We ran optB86b-vdW on rhodium antimonide (Rh2Sb) (Fm-3m) and found that its bulk modulus K is 171 GPa.
We ran DFT-PBEsol on In6AlP3Sb4 (R3m) and found that its bulk modulus K is 52 GPa.
When rubidium aluminum oxide (RbAlO2) (Fd-3m) (lattice parameters set to CsAlO2 values) is calculated with DFT (LDA), the bulk modulus K is 91 GPa.
When Au5Ag6Al3 (P3m1) is calculated with SevenNet-0 (machine-learned potential), the bulk modulus K is 98 GPa.
When Ga4Sb3Bi (P-4m2) is calculated with DFT-PBE, the bulk modulus K is 40 GPa.
When zinc tungsten oxide (ZnWO4) (F-43m) is calculated with MACE-MPA-0+D3(BJ) (machine-learned potential), the bulk modulus K is 61 GPa. Experiment gives ZnWO4 (wolframite, P2/c) a bulk modulus of 145 GPa.
We ran EAM (force field) on intermetallic CoPtNiAl (Pmmm) and found that its bulk modulus K is 159 GPa.
We ran AM05 on wurtzite InN (P63mc) and found that its bulk modulus K is 119 GPa. Experimentally, it has a bulk modulus of 125.5 GPa (wurtzite, X-ray diffraction).
When Ga3PSb2 (Imm2) is calculated with PET-OMat-S (machine-learned potential), the bulk modulus K is 51 GPa.
We ran PET-OMat-S (machine-learned potential) on hafnium tantalum niobium carbide (Hf2TaNbC4) (C2/m) and found that its bulk modulus K is 263 GPa.
We ran DFT-PBEsol on ThSi2 (P6/mmm) and found that its bulk modulus K is 117 GPa.
When nickel germanide (NiGe) (P6_3/mmc) is calculated with PET-OMat-S (machine-learned potential), the bulk modulus K is 138 GPa.
When Cd5S3SeTe (Imm2) is calculated with MACE-MPA-0 (machine-learned potential), the bulk modulus K is 44 GPa.
When tantalum tungsten molybdenum sulfide (TaW2MoS8) (P3m1) is calculated with GFN1-xTB (tight binding) (remark: doubtful: it relaxed to a cell whose proportions differ from the given one's by over 8%), the bulk modulus K is 60 GPa.
We ran MACE-MPA-0 (machine-learned potential) on NaBiO3 (R3c) and found that its bulk modulus K is 86 GPa.
We ran Stillinger-Weber (force field) on Hg3Cd3SeTe5 (P3m1) and found that its bulk modulus K is 44 GPa.